DFT results

Crystal, Symmetry, Functional, Line resistivity at 8 nm linewidth and 300 K (square cross-section) [μΩ-cm]
Ba3Rh4Pb4, I-43m, PBEsol, 171.5
Lu2ThS, R-3m, PBEsol, 44.0
NbSiAs, P4/nmm, PBEsol, 81.1
tetragonal Os2LaBaN4, P4/mmm, PBEsol, 9.3
hexagonal Pd5La, P6/mmm, PBEsol, 42.1
SrCaNi2P2, P63/mmc, PBEsol, 18.9
rock-salt HfC, Fm-3m, PBEsol, 37.7
cubic GaNiLi2, F-43m, PBEsol, 18.6
trigonal Zr2CI2, P-3m1, PBEsol, 61.7
tetragonal Cu2SrGe2, I4/mmm, PBEsol, 17.3
tetragonal ZnNiCaSi2, I-4m2, PBEsol, 24.1
tetragonal RhCaN, P42/mmc, PBEsol, 13.9
cubic CdTh3N, Pm-3m, PBEsol, 25.1
tetragonal Os2LaSrN4, I4/mmm, PBEsol, 18.6
tetragonal InNi5P, P4/mmm, PBEsol, 30.2
tetragonal Cu6Sb, P4/mmm, PBEsol, 15.5
cubic IrRhLu2, Fm-3m, PBEsol, 22.3
Sr2AgO2I2, I4/mmm, PBEsol, 63.2
tetragonal In5CoLu, P4/mmm, PBEsol, 26.2
HfNbN2, P63/mmc, PBEsol, 33.7
Ca4Cd3H, I-4m2, PBEsol, 24.5
orthorhombic RhYH3, Cmcm, PBEsol, 8.7
cubic NbTa, Pm-3m, PBEsol, 19.1
orthorhombic GaNi4Ce, Cmmm, PBEsol, 34.6